α-cristobalite SiO2(101) slab with single (Q3) silanols at a coverage of 4.9 nm⁻², C atom (in C2F4; bonded to 2 F and C, and to O of the surface) of reacted C2F4 (turned into C2HF4O (with OH from the slab, on Si)), 0.61 nm⁻² coverage by r2SCAN ΔSCF on r2SCAN+rVV10 geometries (remark: not checked against measurements; other products may be lower) -> core-level C 1s binding-energy shift (relative to C bonded to 2 F and C in gaseous C2F4) 0.62 eV, initial-state part of the C 1s shift (relative to C bonded to 2 F and C in gaseous C2F4) 1.33 eV, final-state (screening) part of the C 1s shift (relative to C bonded to 2 F and C in gaseous C2F4) -0.71 eV